DFT results

We ran PBEsol on intermetallic MnFe2Co in #74 and found that its volume per atom is 11.0 A^3/atom. When a Mg-on-Al substitution (site 3 of 3) in gallium aluminum nitride (GaAl5N6) in #146 (site fraction 1/20) is calculated with PBE, the energy of substitution is 3.32 eV. We ran HSEsol on 4H-silicon carbide(10-10) in #186 (slab thickness 8.0 Å, H-passivated) and found that its electron affinity (EA) is 1.94 eV. We ran PBEsol on alpha′-gallium(III) sulfide(010) in #9 (d_slab = 9.6 Å) and found that its valence band maximum below the vacuum level is 6.22 eV. When Cs3P2Cl9 in #164 is calculated with PBEsol (remark: doubtful), the electron band mass is 0.56 m_0. When a (110) film of MnGa (about 9 Å thick ({100} on the underlying cubic axes), with Pt for the outermost Ga) is calculated with LDA, the mean nearest-neighbour (NN) spacing is 2.548 angstrom, the vertical height h between the lowest and highest atoms is 7.750 angstrom and the nearest-neighbour separation between a substitutional atom and the host film is 2.564 angstrom. We ran PBEsol on the (101) surface of ZrGeSb in P4/nmm (13.8 Å film) and found that its density of states within about 0.2 eV of the Fermi energy is 0.360 states/eV per atom. When RhAl in R-3m is calculated with PBE, the Drude plasma energy ħω_p averaged over directions is 4.836 eV, the ab-plane unscreened plasma frequency is 4.832 eV, the c-axis unscreened plasma energy is 4.844 eV, the ρ_0λ averaged over transport directions is 17.12 10⁻¹⁶ Ω m², the basal-plane ρλ is 17.10 10⁻¹⁶ Ω m² and the ρ_0 × λ (∥ c) is 17.15 10⁻¹⁶ Ω m². When the (010) surface of LaAu in Cmcm (5.7 Å film) is calculated with PBEsol, the vacuum work function is 2.66 eV. When the (11-20) surface of HfSiC2 in P3m1 (5.0 Å film) is calculated with HSE06@PBE, the calculated E_g is 1.15 eV. When a free-standing 2D crystal of Bi2InSbTe6 is calculated with HSE06@PBE, the calculated largest gap near E_F is 0.746 eV and the calculated E_LUMO − E_HOMO is 0.746 eV. We ran PBE on CuCdHfSnO6 in #146 (remark: doubtful: a missing or small moment may come from starting with too little spin, or none) and found that its net spin moment is 0.00 Bohr magnetons per atom. When SrCaZrTiO6 in I-4 is calculated with r2SCANh, the calculated E_g is 4.28 eV. We ran PBEsol on GeSi3C3Sn in #156 and found that its density of states within about 0.4 eV of the Fermi energy is 0.170 states/eV per atom. When a neutral Ga vacancy (site 1 of 3) in InGaN2 in P3m1 (36-atom cell, from the pure elements) is calculated with LDA, the defect formation energy is 7.66 eV. When alpha-quartz germania(0001) in #152 (d_slab = 5.7 Å) is calculated with revTPSS (remark: doubtful: it includes the strain energy of another functional's geometry), the surface energy is 1.69 J/m^2. When the (001) surface of beta-TaNO in P21/c (5.1 Å film) is calculated with SevenNet-0 (machine-learned potential), the surface energy is 1.26 J/m^2. We ran MS2 on a neutral B vacancy in AlBN2 in Cm (32-atom cell, from the pure elements) (remark: doubtful: it includes the strain energy of another functional's geometry) and found that its defect formation energy is 7.30 eV. We ran PBEsol on a neutral O vacancy defect (site 1 of 3) in lanthanum yttrium oxide (LaYO3) in #12 (30-atom cell, chemical potentials of the pure elements) and found that its defect formation energy is 6.61 eV. When a neutral Te-on-S antisite defect in Cd3SSeTe in #156 (24 atoms per supercell) is calculated with PBE, the mean radial shift ⟨Δr⟩ of the defect's first neighbours (negative if inward) is 0.197 angstrom and the largest atomic shift in the host crystal is 0.305 angstrom. When intermetallic NiCu5(100) in #12 (d_slab = 4.1 Å) is calculated with MEAM (force field), the surface energy is 1.20 J/m^2. We ran PBEsol on intermetallic TiCoNiAl(110) in #99 (d_slab = 8.4 Å) and found that its vacuum work function is 4.42 eV. We ran SevenNet-l3i5 (machine-learned potential) on the (100) face of magnesium zinc fluoride (MgZnF4) in #65 (d_slab = 10.1 Å) and found that its surface energy is 0.48 J/m^2. When a free-standing 2D crystal of 2H-tungsten ditelluride (N = 3 layers) is calculated with rev-vdW-DF2, the mean nearest-neighbour (NN) spacing is 2.742 angstrom, the vertical height h between the lowest and highest atoms is 17.78 angstrom and the mean interlayer d-spacing is 7.068 angstrom. We ran PBE on copper aluminum titanium oxide (CuAlTi2O6) in #146 and found that its second-order elastic constant C44 is 63.47 GPa, its polycrystalline Poisson's ratio ν (Hill average) is 0.323, its polycrystalline P-wave velocity is 7.831 km/s, its transverse elastic wave velocity in the polycrystal is 4.005 km/s and its Debye temperature from elastic constants is 619.0 K. We ran MACE-MPA-0 (machine-learned potential) on FeCoNi in I4mm and found that its volume per atom is 11.3 A^3/atom. We ran LDA on barium zinc oxide (Ba2ZnO3) in #15 (remark: doubtful: it includes the strain energy of another functional's geometry) and found that its formation energy is -2.68 eV atom⁻¹. When rhombohedral molybdenum disulphide is calculated with PBE+D3(BJ), the a-axis lattice constant is 3.152 angstrom, the length of lattice vector c is 17.96 angstrom, the theoretical density is 5.160 g/cm^3, the mean nearest-neighbour (NN) spacing is 2.399 angstrom and the average bond length from S to its 3 closest atoms is 2.399 angstrom. Experiment gives MoS2 (R3m) a = 3.16, c = 18.33 Å (3R) and a density of 5.0098 g/cm³ (3R, single crystal). We ran revPBE+D3(BJ) on a free-standing 2D crystal of mercuric sulfate (HgSO4) and found that its calculated largest gap near E_F is 2.520 eV and its calculated E_LUMO − E_HOMO is 2.375 eV. We ran r2SCAN on NbSiP in #129 and found that its density of states within about 0.4 eV of the Fermi energy is 0.206 states/eV per atom. We ran PBEsol on intermetallic LuZr(010) in #8 (d_slab = 8.2 Å) and found that its calculated E_g is 0.00 eV. When the (11-20) surface of InGaP2 in R-3m (3.7 Å film) is calculated with r2SCAN, the density of states within about 0.2 eV of the Fermi energy is 0.142 states/eV per atom.